Computed values

| Compound | Space group | Case | Method | Result |
|---|---|---|---|---|
| tetragonal ScZrTe | P4/nmm | - | HSE06 | DOS near EF (about ±0.2 eV) 0.535 states/eV per atom |
| orthorhombic Cr₃C₂ | Cmcm | Si-on-C substitution (6-fold site), 1 of 12 replaced | MACE-MPA-0 (machine-learned potential) | substitution energy 3.25 eV |
| hexagonal Nb₂MoVS₈ | P-6m2 | - | EV93 | DOS near EF (about ±0.4 eV) 0.328 states/eV per atom; spin polarization ratio near the Fermi energy -31.27 %; largest on-site spin moment 0.971 μ_B |
| monoclinic ordered MoS₀.₅Se₁.₂₅Te₀.₂₅ | Pm | neutral Te antisite on the Mo site (next to 1 S, 3 Se and 2 Te), 24-atom simulation cell | r2SCAN+D3(BJ)+SOC | calculated largest gap near EF 0.241 eV; calculated energy gap between occupied and unoccupied states 0.241 eV |
| tetragonal AuAg₃ | I4/mmm | neutral N interstitial, 32-atom simulation cell | r²SCAN | max. displacement of host atoms 0.189 Å |
| rhombohedral HfPtGa₆ | R-3m | neutral Hf interstitial, 32-atom cell, μi = μi(pure element) | MACE-MPA-0 (machine-learned potential) | E_form -0.12 eV |
| triclinic BaAg₂SiSTe₃ | P1 | Sb-on-S substitution, 1 of 4 replaced | PBEsol | lattice constant a 6.507 Å; b 6.765 Å; c 6.812 Å; average nearest-neighbor distance at the doped site 2.486 Å; relative variation of the volume per atom 2.234 % |
| tetragonal ordered CsNa₀.₅Li₀.₅Se | P-4m2 | - | PBEsol | C44 8.41 GPa; Poisson's ratio (Hill) 0.285; speed of sound (longitudinal, polycrystalline) 2.899 km s⁻¹; speed of sound (shear waves, polycrystal) 1.591 km s⁻¹; θD from the mean sound velocity 168.8 K |